Simulation summary

When the (010) surface of Zn2SSe (Cm) (3.9 Å film) is calculated with MACE-MPA-0 (machine-learned potential), the surface energy per unit area is 0.25 J/m^2.
We ran PET-MAD-S 1.6 (machine-learned potential) on the (0001) surface plane of corundum-type In₂O₃ (12.1 Å film) and found that its surface energy per unit area is 1.40 J/m^2.